{"compound": "PtSe3SnTe3Zr", "space_group": "Cm", "method": "rev-vdW-DF2", "density of states within about 0.4 eV of the Fermi level [states/eV per atom]": 0.284}
{"compound": "C54 TiSi2", "space_group": "Fddd", "system": "Pt substituting for Ti, 1 in 12", "method": "vdW-DF-C09", "density of states within about 0.4 eV of the Fermi level [states/eV per atom]": 0.350}
{"compound": "Mg2FeRh4Ge", "space_group": "P4/mmm", "system": "neutral Mg vacancy (site 2 of 2), 32-atom cell", "method": "GGA-PBEsol", "density of states within about 0.4 eV of the Fermi level [states/eV per atom]": 0.435, "spin polarisation near the Fermi level [%]": 13.41, "net spin moment of the cell [μB]": 17.5, "largest spin moment on one atom [μB]": 3.277}
{"compound": "L21 AlCu2Ti", "system": "Ga_Ti center, 12.5% Ga-doped", "method": "r2SCAN-L", "density of states within about 0.4 eV of the Fermi level [states/eV per atom]": 0.414}
{"compound": "6H-BaFeO3", "system": "O_i^0 center, 30-atom simulation cell", "method": "LDA", "density of states within about 0.4 eV of the Fermi level [states/eV per atom]": 0.289, "spin polarisation near the Fermi level [%]": -36.96, "net spin moment of the cell [μB]": 19.62, "largest spin moment on one atom [μB]": 3.433}
{"compound": "Al3Co2Ni", "space_group": "P3m1", "system": "v_Al^0 center (next to 6 Al, 3 Co and 3 Ni), 54-atom simulation cell", "method": "BEEF-vdW", "density of states within about 0.4 eV of the Fermi level [states/eV per atom]": 0.699, "spin polarisation near the Fermi level [%]": -41.34, "net spin moment of the cell [μB]": 24.06, "largest spin moment on one atom [μB]": 1.606}
{"compound": "Au3BaGe", "space_group": "C2/m", "system": "Sb_Ge center, substitution level 1/6", "method": "WC", "density of states within about 0.4 eV of the Fermi level [states/eV per atom]": 0.381}
{"compound": "Al4NiPtRu2", "space_group": "P4mm", "system": "Mn_Ru center (14-fold site), substitution level 1/8", "method": "HSEsol", "remark": "doubtful", "density of states within about 0.4 eV of the Fermi level [states/eV per atom]": 0.249, "net spin moment of the cell [μB]": 3.859}
{"compound": "AlFeMnW", "space_group": "F-43m", "method": "r²SCAN", "density of states within about 0.4 eV of the Fermi level [states/eV per atom]": 0.303}
{"compound": "HfSi2", "space_group": "C2/c", "system": "Nb substituting for Si (next to 4 Hf and 4 Si), 1 in 20", "method": "r²SCAN", "density of states within about 0.4 eV of the Fermi level [states/eV per atom]": 0.324}
{"compound": "ZrCuGa", "space_group": "F-43m", "method": "r²SCAN", "density of states within about 0.4 eV of the Fermi level [states/eV per atom]": 0.193}
{"compound": "Ba2MgAg7", "space_group": "P-4m2", "system": "neutral Mg-on-Ba antisite, 30-atom cell", "method": "GGA-PBEsol", "density of states within about 0.4 eV of the Fermi level [states/eV per atom]": 0.406}
{"compound": "CGaV3", "space_group": "Cmcm", "system": "Si_C center, substitution level 1/6", "method": "GGA-PBEsol", "density of states within about 0.4 eV of the Fermi level [states/eV per atom]": 0.714}
{"compound": "Cu10Sn3", "space_group": "P6_3/m", "system": "Ga_Sn center, substitution level 1/6", "method": "GGA-PBEsol", "remark": "doubtful", "density of states within about 0.4 eV of the Fermi level [states/eV per atom]": 0.227}
{"compound": "C11b Cr2Al", "space_group": "I4/mmm", "system": "W substituting for Cr, 1 in 18", "method": "HISS", "density of states within about 0.4 eV of the Fermi level [states/eV per atom]": 0.403}
{"compound": "Mg4RhGa", "space_group": "I4/mcm", "system": "Pb substituting for Ga, 1 in 4", "method": "AM05", "density of states within about 0.4 eV of the Fermi level [states/eV per atom]": 0.377}